formula  case  method  mean Bader charge of Ti [e]  mean Bader charge of Hf [e]  mean Bader charge of Zr [e]  mean Bader charge of O [e]
polar orthorhombic Hf<sub>0.5</sub>Zr<sub>0.5</sub>O<sub>2</sub> (space group 29) with a cation-site Ti fraction of 12.5%  ε<sub>xx</sub> = ε<sub>yy</sub> = 0% referred to the polar phase's (001) plane, this phase's own lowest-energy orientation, one SQS realization, Hf<sub>14</sub>Zr<sub>14</sub>Ti<sub>4</sub>O<sub>64</sub>  r2SCAN+rVV10  2.36  2.73  2.69  -1.33